Calculated properties

Task: estimate the GGA-PBEsol result for CsMg4SbBi2 (space group P4/mmm, tetragonal).
Answer: volume 32.2 Å^3/atom

Q: What does r2SCAN meta-GGA give for V2NSb (space group P63/mmc)?
A: The DOS near E_F (about ±0.2 eV) is 1.046 states/eV per atom.

Task: estimate the HSE12s result for α-quartz germanium(IV) oxide ([1-100] axis strained uniaxially by +1.6%).
Answer: calculated band gap 5.88 eV
When unstrained GeO2 (hexagonal, quartz type, P3121) is measured, the band gap is 6.6 eV.

Task: estimate the r2SCAN+D3(BJ) result for Si7C (space group P-4m2) (at 15 GPa).
Answer: DOS near E_F (about ±0.2 eV) 0.045 states/eV per atom

Q: What does HSE06 hybrid DFT give for CsLuS2O8 (space group P-3m1, trigonal)?
A: The calculated direct gap E_g,dir is 7.415 eV.

Task: estimate the MACE-MPA-0 (machine-learned potential) result for IrPdZnGa intermetallic (space group F-43m, cubic).
Answer: enthalpy of formation -0.46 eV atom⁻¹

Task: estimate the WC result for BaMnGe (barium manganese germanide) (space group P4/nmm, tetragonal) (at 4 GPa).
Answer: net magnetic moment μ 0.76 μ_B/atom

Task: estimate the r2SCAN meta-GGA result for CsKRbBiF6 (space group R3, rhombohedral).
Answer: largest normal-mode wavenumber at the simulation cell's Brillouin-zone center 443.4 1/cm

Q: What does PBEsol+D3(BJ) give for SrLi2SiTe4 (space group I-42m) (+2.4% biaxial strain in the (001) plane, other dimensions held)?
A: The strain energy is 8.209 meV per atom and the mean in-plane stress σ_∥ (positive = tensile) is 1.887 GPa.

Task: estimate the GGA-PBEsol result for TiRu2Al3 (space group Pm).
Answer: volume 14.5 Å^3/atom

Task: estimate the MACE-MPA-0 (machine-learned potential) result for ordered Cd0.5Zn0.5S0.75Te0.25 (space group R3m, rhombohedral).
Answer: elastic stiffness constant C44 12.92 GPa, Poisson's ratio (Voigt–Reuss–Hill average) 0.342, polycrystalline longitudinal sound velocity 3.779 km/s, S-wave velocity of the polycrystalline material 1.851 km/s and elastic Debye temperature θ_D 210.9 K

Task: estimate the HSE06 hybrid DFT result for ordered InP0.5Sb0.5 (space group I-42d, tetragonal).
Answer: volume 30.0 Å^3/atom